{"formula": "InGaZnO4 in a low-density amorphous state at 5.53 g/cm³", "case": "O atom (neighbours In at 2.03 Å (which has 5 O), In at 2.09 Å (6 O), In at 2.16 Å (4 O); 3.35 Å from the defect) at an O vacancy (charge 0; the missing O was bonded to 3 In and 1 Ga; nearest metals In at 1.7 Å, Ga at 1.8 Å, In at 2.4 Å, In at 2.6 Å and Zn at 3.3 Å)", "xc": "HSE06 ΔSCF on r2SCAN geometries", "remark": "not checked against measurements; a learned potential made the glass", "core-level O 1s binding-energy shift (relative to its element's mean in the defect-free film) [eV]": -1.09}